Calculated properties

* amorphous Al2O3 surface with OH at an areal density of 7.2 nm⁻², C atom (bonded to 2 H, O and C; one of 4 alike) of intact adsorbed Si(OEt)4, coverage 0.45 per nm²: r2SCAN ΔSCF on r2SCAN+rVV10 geometries (remark: not checked against measurements; one small patch, and a learned potential made the glass; the surface is metastable, as it has a lower form) ΔEB C 1s (ref. C bonded to 2 H, O and C in gaseous TEOS) 0.09 eV, initial-state part of the C 1s shift (relative to C bonded to 2 H, O and C in gaseous Si(OEt)4) 0.95 eV, final-state (screening) part of the C 1s shift (relative to C bonded to 2 H, O and C in gaseous Si(OEt)4) -0.86 eV
* a free-standing (001) film of 6 cation layers cut from antipolar orthorhombic (Pbca) Hf0.5Zr0.5O2, indexed on a 10.0 × 5.2 × 5.1 Å cell, Hf and Zr in alternate planes, bare, doped with 1 Sr for Hf and 1 O vacancy per 53 Å² cell, dopants in the second cation layer: r2SCAN+rVV10 (remark: not checked against measurements; includes a lasting rearrangement of the host) average bond-vector change from doping in cation layer 1, counting from the doped side 0.83 Å, average bond-vector change from doping in cation layer 2, counting from the doped side 0.77 Å, average bond-vector change from doping in cation layer 3, counting from the doped side 0.32 Å, average bond-vector change from doping in cation layer 4, counting from the doped side 0.06 Å, average bond-vector change from doping in cation layer 5, counting from the doped side 0.02 Å, average bond-vector change from doping in cation layer 6, counting from the doped side 0.02 Å
* the gas-phase dissociative ionization e⁻ + SeH(NiPr2) → SeH + NiPr2⁺ (rearranged) + 2 e⁻: ωB97M-V//ωB97X-D3(BJ) (remark: not checked against measurements) Eth (thermochemical, 0 K) 6.49 eV
* the gas-phase dissociative ionization e⁻ + WBr6 → WBr5⁺ + Br + 2 e⁻: CCSD(T)//ωB97X-D3(BJ) (remark: not checked against measurements; some of this molecule's thresholds have a large triples correction) Eth (thermochemical, 0 K) 9.56 eV
* zincblende SiGe, interstitial F atom paired with a B-for-Si substitution, an ordered alloy, charge -1, spin 1/2, about C3v symmetry, nucleus: Si with 4 Ge at 2.40 to 2.41 Å, 5.97 Å from the atom with the most spin, mean of 6 alike: DD-PBE0 on HSE06 geometries (remark: this charge is never the stable one; probably depends on the cell's size; the isotropic part lacks core polarization) Fermi-contact hyperfine coupling a for silicon-29 -11.6 MHz, ²⁹Si anisotropic HFCC A_aniso (A∥ = A_iso + 2A_aniso) -0.50 MHz
* α-cristobalite SiO2(101) slab with single (Q3) silanols at a coverage of 4.9 nm⁻², Ga atom (bonded to 2 C and Cl, and to O of the surface) of intact adsorbed GaMe2Cl, coverage 0.61 per nm²: r2SCAN+rVV10 Ga-C bond distance 1.94 Å, Ga-Cl bond distance 2.28 Å, Ga(adsorbate)-O(surface) bond distance 2.13 Å, height above the topmost non-hydrogen atom of the adsorbate-free surface 1.6 Å
* bare Rh(111), Cl atom (bonded to 3 Rh of the surface; one of 2 alike) of reacted WOCl4 (split into Cl2OW (on Rh) and 2 × Cl (on Rh)), coverage 1.01 per nm²: PBEsol ΔSCF on r2SCAN+rVV10 geometries (remark: its lab check passed, but had no case like this; other products may be lower) Cl 2p3/2 core-level binding energy relative to EF (calibrated against one experimental peak) 198.71 eV
* amorphous In-Ga-Zn oxide (In:Ga:Zn = 3:1:1), In atom (bonded to 6 O; 3.97 Å from the defect) at an O vacancy (charge +2; the missing O was bonded to 4 In; nearest metals In at 2.2 Å, In at 2.4 Å, In at 2.5 Å, In at 2.8 Å and Zn at 3.3 Å): DFT (r2SCAN) (remark: not checked against measurements; a learned potential made the glass; includes a lasting rearrangement of the glass; without the cell's charged background, about 0.2 eV higher per unit of positive charge; with the core hole its sign may differ) initial-state In 1s core-level binding energy shift relative to the In average in the defect-free film -0.11 eV, In 1s binding energy shift without final-state effects, relative to the same atom in the absence of the defect 0.25 eV